Calculated properties

RhSn (P6_3/mmc) was studied in HSE06, where its calculated band gap equals 0.00 eV.